Computed values

r2SCAN+SOC predicts that NbCu₃Al intermetallic (space group Cmcm) has a density of states within about 0.2 eV of the Fermi level of 0.442 states/eV per atom.
r2SCAN+D3(BJ) gives Al₆SSe₅ (space group P3m1) (at 0.5 GPa) an electron effective mass of 0.46 electron masses.
PBEsol predicts that YMnFeGe2 (space group I-4m2) (+0.75% biaxial strain in the (001) plane) has a strain normal to the (001) plane of -0.783 %.
MS0 gives NaLiHgTe2 (space group I-4m2) a volume of 28.6 Å³ per atom.
optB86b-vdW gives TaIr₃Al₂ intermetallic (space group P4/mmm) a density of states within about 0.2 eV of the Fermi level of 0.268 states/eV per atom.
HSE06 gives HInNaSb (space group P6₃mc) a volume of 25.0 Å³ per atom.
BEEF-vdW gives AlGeTaO6 (space group P42nm) (+3% uniaxial strain along [001]) an electron effective mass of 0.74 electron masses.
PBEsol gives Mn7Ge (space group Fm-3m) (remark: doubtful) a magnetic moment of 0.86 μB per atom.
evGW0@r2SCAN predicts that Cl₄I₂K₂Sn (space group I4/mmm) (in the Rb₂SnCl₄I₂ lattice) has a calculated band gap of 4.01 eV.
r2SCAN+SOC predicts that the potassium actinium osmium selenide KAc₂OsSe₆ (space group Fm3̄m) has a magnetic moment of 0.28 μB per atom.
r2SCAN-L gives SbAlPAs (space group R3m) (remark: doubtful: it includes the strain energy of another functional's geometry) a formation energy of 0.07 eV per atom.
r²SCAN gives Ti₆CoAu intermetallic (space group I4/mmm) a density of 7.079 g/cm³, a mean distance to the nearest neighbour of 2.721 Å, a lattice constant a of 4.349 Å, a lattice constant c of 13.47 Å and a mean distance from the Au site to its 8 nearest neighbours of 2.698 Å.
HSE06 predicts that the scandium palladium arsenide ScPd₅As (space group P4/mmm) has a bulk modulus of 158 GPa.
HSE06 predicts that CaReF6 (space group R-3) (-2.4% uniaxial strain along [0001]) (remark: doubtful: the cell may not be fully relaxed) has a calculated band gap of 4.07 eV.
r²SCAN predicts that Nb2NiAl3 (space group R-3m) has a volume of 14.8 Å³ per atom.
In the lab, unstrained Ne (fcc, Fm-3m) shows a band gap of 21.7 eV. r2SCAN+D3(BJ) gives Ne (space group Im-3m) (+3% biaxial strain in the (001) plane, other dimensions held) a calculated band gap of 13.12 eV.